DFT results

When Zn2Sb3I (space group C2/c, monoclinic) is calculated with HSE06, the E_f is -0.24 eV atom⁻¹.
We ran r²SCAN+rVV10 on KMnP (space group P4/nmm) and found that its E_f is -0.70 eV atom⁻¹.
We ran HSE06 on LiMgGaTeO6 (space group R3, rhombohedral) and found that its E_f is -1.79 eV atom⁻¹.
When K2MgTa2O7 (space group R-3m, rhombohedral) is calculated with HSE06, the E_f is -2.57 eV atom⁻¹.
We ran r²SCAN+rVV10 on Ca11Sb10 (space group I4/mmm) and found that its E_f is -1.13 eV atom⁻¹.
We ran HSE06+D3 on KBaBi (space group Pnma, orthorhombic) and found that its E_f is -0.88 eV atom⁻¹.
When vacancy-ordered double perovskite cesium hafnium chloride is calculated with r2SCAN, the E_f is -2.34 eV atom⁻¹.
We ran r2SCAN on WGeSi (space group I4mm, tetragonal) and found that its E_f is -0.06 eV atom⁻¹.